{"formula": "P substituting for W at the (112)[1-10] symmetric tilt grain boundary in C11b WSi2", "case": "most stable site, one solute atom per 0.82 nm²", "xc": "r2SCAN meta-GGA", "nearest Si neighbor distance of the P solute [Å]": 2.41, "nearest W neighbor distance of the P solute [Å]": 2.50, "Voronoi cell volume of the P solute [Å³]": 15.9}
{"formula": "P substituting for Si at the (211) twin boundary in C11b MoSi₂", "case": "most favorable segregation site, 1 solute per 0.85 nm²", "xc": "r2SCAN meta-GGA", "nearest Si neighbor distance of the P solute [Å]": 2.29, "nearest Mo neighbor distance of the P solute [Å]": 2.47, "Q_Bader(P solute) [e]": -1.02, "Voronoi cell volume of the P solute [Å³]": 13.8}